Calculated properties

PBE0-D3(BJ)//ωB97X-D3(BJ) gives the gas-phase dissociation InMeBr → InBr + CH3 (remark: not checked against measurements) a ΔE$_{diss}$(0 K) of 0.64 eV.

PBE0-D3(BJ)/SMD//B3LYP-D4 with no outer waters and a literature proton hydration energy gives the reaction [Mo(OH)$_2$(H$_2$O)$_4$]⁺(aq) ⇌ [Mo(OH)$_3$(H$_2$O)$_3$](aq) + H⁺(aq) (remark: the same calculation in ωB97M-V/SMD missed its lab check; the method's mean absolute error on like measurements is 4.1 log units) a dissociation constant (pKa, 25 °C) of 10.0.